Computed values

orthorhombic Al4P2AsSb in Pmm2, under uniaxial strain of +0.5% in the [100] direction by PET-MAD-S 1.6 (machine-learned potential) => ΔE vs. the undeformed cell 0.176 meV/atom, stress along the uniaxial loading direction (positive for tension) 0.485 GPa
Sn2NF in Pmn21, -3% uniaxial strain along [100], other dimensions held by DFT (LDA) => ΔE vs. the undeformed cell 4.894 meV/atom, stress along the uniaxial loading direction (positive for tension) -3.057 GPa
Na4AsBr in I4/mmm, -1% biaxial strain in the (001) plane by DFT (PBE) => ΔE vs. the undeformed cell 1.270 meV/atom, mean in-plane stress (negative in compression) -0.432 GPa
trigonal GeBiSb3Te7 in P3m1, +3% (0001) biaxial strain by rev-vdW-DF2 => ΔE vs. the undeformed cell 11.50 meV/atom, mean in-plane stress (negative in compression) 1.874 GPa
monoclinic Hf2Ti3NbN6 in C2/m, +2% (001) biaxial strain by PET-MAD-S 1.6 (machine-learned potential) => ΔE vs. the undeformed cell 13.02 meV/atom, mean in-plane stress (negative in compression) 9.542 GPa
orthorhombic Sn3Ge3Si2 in Pmm2, +2% strain along the [010] axis, no transverse cell relaxation by DFT (PBEsol) => ΔE vs. the undeformed cell 3.547 meV/atom, stress along the uniaxial loading direction (positive for tension) 2.239 GPa
MgGeN2 in P3m1, +3% uniaxial strain along [0001] by MACE-MPA-0 (machine-learned potential) => ΔE vs. the undeformed cell 8.179 meV/atom, stress along the uniaxial loading direction (positive for tension) 7.000 GPa
InGaP2 in P3m1, +2% uniaxial strain along [11-20] by PBE+D3(BJ) => ΔE vs. the undeformed cell 2.797 meV/atom, stress along the uniaxial loading direction (positive for tension) 1.914 GPa